| Compound | Space group | System | Method | Electron work function [eV] |
|---|---|---|---|---|
| Mo3S3I | R-3 | (11-20) surface, ending in S over MoS | r²SCAN | 5.39 |
| tetragonal Au$_2$ThSi$_2$(001) slab | I4/mmm | outermost layer a half-occupied layer of Au, subsurface Si | r²SCAN | 4.05 |
| orthorhombic Rh$_5$Eu$_2$B$_4$(010) slab | Fmmm | outermost layer 2 B, subsurface 4 Rh | r²SCAN | 5.35 |
| CaPd3V4O12 | Im-3 | (211) surface, ending in O over O | r²SCAN | 4.94 |
| orthorhombic AgPSe(010) slab | Pnma | outermost layer AgPSe, subsurface AgPSe | r²SCAN | 5.18 |
| orthorhombic Ir$_3$La$_2$Ge$_5$(110) slab | Ibam | outermost layer a half-occupied layer of La, subsurface Ge | r²SCAN | 3.51 |
| α-zirconium diantimonide(010) slab | - | outermost layer Sb, subsurface Sb and Zr | r²SCAN | 4.79 |
| hexagonal Al$_9$Co$_2$Sr(11-20) slab | P6/mmm | outermost layer 2 Al, subsurface 2 Al and SrCo$_2$Al$_3$ | r²SCAN | 4.29 |
| LaYNiPd | Amm2 | (001) surface, ending in La over Pd | r²SCAN | 2.59 |
| hexagonal Nb$_3$MnSe$_6$(10-11) slab | P6$_3$22 | outermost layer Se, subsurface Nb and Se | r²SCAN | 4.58 |
| Sc2HfP3 | C2/m | (010) surface, ending in ScHfP2 over ScHfP2 | r²SCAN | 3.83 |
| orthorhombic PtNbB(110) slab | Cmcm | outermost layer a half-occupied layer of Pt, subsurface Nb | r²SCAN | 4.44 |
| Ba3YMnS6 | R-3c | (01-12) surface, ending in half a plane of Ba over S | r2SCAN+rVV10 | 4.03 |
| tetragonal In$_5$AgTi$_4$(001) slab | P4/mmm | outermost layer In, subsurface Ti, In and Ti | r²SCAN | 4.07 |
| tetragonal Mg$_4$CuO$_5$(001) slab | I4/mmm | outermost layer MgO, subsurface MgO, MgO and MgO | r²SCAN | 4.50 |
| rhombohedral IrCa$_4$O$_6$(10-11) slab | R-3c | outermost layer Ca, subsurface 2 O | r²SCAN | 3.31 |
| Ni3Pt | Pmmm | (001) surface, ending in half a plane of Ni over Ni and Pt | r²SCAN | 4.34 |
| orthorhombic AlGa$_2$PtLa(112) slab | Imm2 | outermost layer Ga, subsurface LaGaAl | r²SCAN | 3.96 |
| rhombohedral AlZn$_3$Nb$_2$(01-12) slab | R-3m | outermost layer a half-occupied layer of Nb, subsurface ZnAl | r²SCAN | 4.15 |
| rhombohedral Pt$_3$MnCa$_2$(01-12) slab | R-3m | outermost layer a half-occupied layer of Ca, subsurface MnPt | r²SCAN | 3.18 |
| tetragonal Sc$_{11}$Si$_{10}$(110) slab | I4/mmm | outermost layer Si, subsurface 4 Sc | r²SCAN | 3.34 |
| orthorhombic V$_4$CaO$_6$(001) slab | Cmcm | outermost layer O, subsurface V | r²SCAN | 3.47 |
| trigonal Ga$_2$Pt$_2$YLa(10-10) slab | P-3m1 | outermost layer PtGa, subsurface PtGa | r²SCAN | 4.32 |
| hexagonal Pb$_3$AlZr$_5$(10-11) slab | P6$_3$/mcm | outermost layer Pb, subsurface Zr | r²SCAN | 3.86 |
| tetragonal MnYSi(103) slab | P4/nmm | outermost layer Si, subsurface Y (out of YMn), Mn (out of YMn) and Si | r²SCAN | 3.49 |
| tetragonal AlIr$_5$Mg$_2$B$_2$(110) slab | P4/mbm | outermost layer MgIr$_2$, subsurface B | r²SCAN | 4.82 |
| tetragonal Sn$_3$Ru$_2$(001) slab | P-4c2 | outermost layer Ru, subsurface 2 Sn | r²SCAN | 4.09 |
| D03 CoFe$_3$(111) slab | - | outermost layer Fe, subsurface Co | r²SCAN | 4.09 |
| Sr2Pd3P3 | Immm | (116) surface, ending in 2 P over Pd | r²SCAN | 3.54 |
| monoclinic V$_5$Te$_8$(20-1) slab | C2/m | outermost layer a half-occupied layer of V, subsurface Te | r2SCAN+rVV10 | 4.62 |
| Pd5Ga3 | Pbam | (010) surface, ending in PdGa over Pd | r²SCAN | 4.63 |
| Zr2PdSb3 | P-4m2 | (101) surface, ending in half a plane of Sb over Sb and Pd | r²SCAN | 4.57 |